Compound; Symmetry; System; Theory; Calculated band-gap energy [eV]
tetragonal ordered Ta0.5Nb0.5Te4; P422, #89; (100) facet, 19.4 Å film; DFT-HSE06; 0.00